Calculations on tetragonal CuNbSc (P4/nmm) with DFT (r2SCAN) yield a plasma frequency of 4.11 eV, a rms Fermi velocity of 4.05 ×10⁵ m/s, a resistivity times mean free path of 12.5 ×10⁻¹⁶ Ω m², a lowest plasma frequency of 3.35 eV, a highest plasma frequency of 4.45 eV and a resistivity times mean free path along best axis of 10.3 ×10⁻¹⁶ Ω m².
With r2SCAN+rVV10, we obtain for hexagonal Bi2IrY6 (P-62m) an elastic constant (C11) of 97.9 GPa, an elastic constant (C12) of 61.7 GPa, an elastic constant (C13) of 45.6 GPa, an elastic constant (C33) of 104 GPa and an elastic constant (C44) of 46.3 GPa.
With r2SCAN+rVV10, we obtain for AgInAl4Se8 (C2) a field gradient Vzz (Ag) of -1.43 ×10²¹ V/m², a field gradient's asymmetry (Ag) of 0.90, a field gradient Vzz (In) of 4.10 ×10²¹ V/m², a field gradient's asymmetry (In) of 0.52, a quadrupole coupling size (In) of 76.5 MHz and a highest NQR line (In) of 12.5 MHz.
Calculations on tetragonal AuCr2V3 (P4/mmm) with DFT (r2SCAN) yield a mean Bader charge (V) of 0.64 e, a mean Bader charge (Cr) of -0.35 e and a mean Bader charge (Au) of -1.21 e.
Calculations on monoclinic Ag2MnO8SrV2 (C2/c) with r2SCAN+U yield a bulk over shear modulus of 2.70, a longitudinal sound speed of 4.10 km/s, a transverse sound speed of 2.04 km/s, a mean sound speed of 2.29 km/s, a Debye temperature of 286 K and a minimum lattice thermal conductivity of 0.80 W/(m K).
Calculations on monoclinic C13H10FNO4S (Pc) with r2SCAN+rVV10 yield a mean electron effective mass of 5.00 electron masses.
With r2SCAN+rVV10, we obtain for orthorhombic Y(HSeO3)(SeO3)·2H2O (P2_12_12_1) a mean electron effective mass of 5.70 electron masses.
Calculations on orthorhombic NpRbS3Zn (Cmcm) with r2SCAN+rVV10 yield a quadrupole coupling size (Zn) of 15.0 MHz and a highest NQR line (Zn) of 4.47 MHz.
With DFT (r2SCAN), we obtain for hexagonal CoGe2Zr6 (P-62m) a reflectance (450 nm) of 49 %, a reflectance (550 nm) of 53 %, a reflectance (633 nm) of 53 % and a reflectance (650 nm) of 55 %.
With DFT (r2SCAN), we obtain for orthorhombic Ga4La3Pd4 (Immm) a resistivity times mean free path along worst axis of 35.9 ×10⁻¹⁶ Ω m².
With r2SCAN+rVV10, we obtain for monoclinic C13H8N2OTe (C2) an energy above hull of 287 meV/atom, a cohesive energy of 5.31 eV/atom, a density of 2.02 g/cm³ and a formation energy with spin-orbit coupling of 0.041 eV/atom.
With DFT (r2SCAN), we obtain for tetragonal CuNiRh4 (P4/mmm) a states at the Fermi level per eV per atom of its element (Ni 3d) of 0.97, a states at the Fermi level per eV per atom of its element (Rh 4d) of 1.51 and a states at the Fermi level per eV per atom of its element (Cu 3d) of 0.38.